Q: What does r2SCAN+rVV10 give for the reaction Ru(chd)(CO)3 → Ru(chd)(CO)2* + CO (Ru(chd)(CO)3 = tricarbonyl(1,3-cyclohexadiene)ruthenium) at a full inhibitor layer of acetic acid (bound by AcOH + OH* → C2H3O2* + H2O; 3.4 per nm²) on amorphous SiO2 with 4.1 OH per 100 Å² of surface (simulation cell cross-section 1.45 nm²) (remark: one patch of a glass that a learned potential made; the slab has a lower form)?
A: The q_B(reacting O, TS) from Bader charge analysis is -1.67 e, the q_B(reacting Ru, TS) from Bader charge analysis is 0.76 e and the q_B(reacting C, TS) from Bader charge analysis is 1.21 e.